Calculations on Mg-doped InP (F-43m, 3.1×10²⁰ cm⁻³, 1.56% of In sites substituted) (periodic array of neutral dopants, at the undoped r2SCAN+rVV10 lattice, no spin-orbit coupling) with TASK on r2SCAN geometries (remark: not checked against measurements) yield a Fermi level position below the valence band maximum of the undoped host at the same hole concentration with a jellium background of 0.116 eV.
With rev-vdW-DF2, we obtain for the surface reaction Ni(CO)3_ads → Ni(CO)2_ads + CO_ads at the Al/Ni-terminated (110) surface of NiAl (remark: this method missed its lab check) a forward activation barrier from the adsorbed reactant of 0.28 eV.
Calculations on the acid ionization of [Nb(C4H4O6)(OH)3(H2O)] to [NbO(C4H4O6)(OH)2]⁻ and H⁺ with loss of H2O in aqueous solution (ligand, in any protonation state: L-tartrate) with ωB97M-V/C-PCM//B3LYP-D4 with no outer waters and a literature proton hydration energy (remark: the same calculation in ωB97M-V/SMD missed its lab check) yield a −log Ka at 25 °C of -1.3.
With harmonic transition-state theory on RPBE//rev-vdW-DF2, we obtain for the surface reaction Mo(NH)F3(ads) + H(ads) → Mo(NH)F2(ads) + HF(ads) on Mo/N-terminated β-Mo2N(001) a 200 °C forward rate constant per site at unit coverages, log10(k/s⁻¹) of -9.7, a 300 °C forward rate constant per site at unit coverages, log10(k/s⁻¹) of -5.6, a 400 °C forward rate constant per site at unit coverages, log10(k/s⁻¹) of -2.6 and a log10 of the reverse rate coefficient in s⁻¹ per surface site at 300 °C, for unit coverages of the reacting species of 7.1.
With r2SCAN-D4//ωB97X-D3(BJ), we obtain for gaseous TaMe2⁻ (triplet, anion of: dimethyltantalum) (remark: a ground state's spin is unsure) a ΔE_elec (quintet − triplet) of 0.11 eV.
Calculations on aqueous [MoF6]³⁻ (octahedral, quartet) with B3LYP-D4/C-PCM with 12 explicit outer waters yield an average molybdenum–fluorine bond length of 2.076 angstrom, a number of solute–outer water hydrogen bonds with the solute as donor of 0.00 and a number of hydrogen bonds accepted from outer-sphere water molecules of 10.
With RPBE on rescaled PBEsol geometries, we obtain for the A step (close-packed, with a square microfacet) on the (111) surface of Al [Fm-3m] (unreconstructed, one layer high, from the vicinal (223) surface with terraces 11.5 Å wide) (remark: such dipoles came out smaller than the few measured ones) a step dipole per period along the edge (positive values lower the work function) of -0.073 D.
With transition-state theory on PBE0-D3(BJ) on r2SCAN+rVV10 geometries, we obtain for one Kr atom in amorphous SiC:H with a hydrogen content of 42 at.% (simulation cell Si40C44H60) (remark: not checked against measurements; the glass is a bond-switching model; uncertain by an order of magnitude or more; a real film may be far more permeable) a decadic logarithm of the gas permeability coefficient in mol/(m s Pa), low-concentration limit, 25 °C, median of 5 model cells of -58.7, a decadic logarithm of the gas permeability coefficient in mol/(m s Pa), low-concentration limit, 200 °C, median of 5 model cells of -42.3 and a decadic logarithm of the gas permeability coefficient in mol/(m s Pa), low-concentration limit, 400 °C, median of 5 model cells of -34.0.
With r2SCAN, we obtain for the C–Sc complex (CO–ScHf) in monoclinic HfO2 (charge +3, at a 3-fold site of O, C1 symmetry, local vibrational mode: the 3rd highest of 3) (remark: may lie within the host's longitudinal optical band) a normalized kinetic energy distribution (KED) weight in the mode for a neighboring O atom 1.35 Å away from the defect's C of 0.43, a normalized kinetic energy distribution (KED) weight in the mode for a neighboring O atom 1.32 Å away from the defect's C of 0.36 and a fraction of the mode's kinetic energy localized on the defect's C atom of 0.17.
Calculations on the reaction O-H* + Hf(OtBu)4 → O-Hf(OtBu)3* + tBuOH (Hf(OtBu)4 = tetrakis(tert-butoxo)hafnium) on Cu2O(100) with 5.6 bridging OH per nm² (a model of copper's native oxide) (1.43 nm² cell, gas at 10 Pa) with transition-state theory on optB88-vdW//r2SCAN+rVV10 (remark: r2SCAN+rVV10 missed its lab check on sticking probabilities; crowded by its periodic images; includes a rearrangement of the surface) yield an activation energy of the reaction from the adsorbed state, from the local Arrhenius slope at 250 °C of 0.27 eV and a decadic logarithm of the rate coefficient in s⁻¹ for reaction out of the adsorbed state at 250 °C of 10.7.
With B2GP-PLYP-D3(BJ)//ωB97X-D3(BJ), we obtain for the gas-phase dissociative electron attachment e⁻ + GeMe2(OMe)2 → GeMe2(OMe) + OCH3⁻ (remark: not checked against measurements) a thermochemical reaction threshold ΔE(0 K) of 2.59 eV.
Calculations on the As–vacancy complex (AsSi–VC) in 4H-SiC [P63mc, no. 186] (4H polytype, charge 0, spin 1/2, on the hexagonal site of Si and the quasi-cubic site of C, about Cs symmetry, nucleus: C with 4 Si at 1.88 to 1.89 Å, 1.88 Å from the atom with the most spin) with r2SCAN on HSE06 geometries yield a Voronoi atomic spin population ρ of 0.044 electrons.